Task: estimate the an optimally tuned hybrid (PBE-based) result for Ga2AlN3 [Cmc21, #36].
Answer: tuned share of exact exchange at short range 26.7 % and spread of the Wannier function that it's tuned on 1.39 Å²

Q: What does an optimally tuned hybrid (PBE-based) give for Cu2ZrSeS2 [C2/m]?
A: The tuned share of exact exchange at short range is 24.8 % and the spread of the Wannier function that it's tuned on is 0.64 Å².

Q: What does an optimally tuned hybrid (PBE-based) give for AgZn2AlTe4 [I-42m, #121]?
A: The tuned share of exact exchange at short range is 34.4 % and the spread of the Wannier function that it's tuned on is 3.45 Å².

Q: What does an optimally tuned hybrid (PBE-based) give for BaSi4O9 [P-6c2, #188]?
A: The tuned share of exact exchange at short range is 35.7 % and the spread of the Wannier function that it's tuned on is 0.82 Å².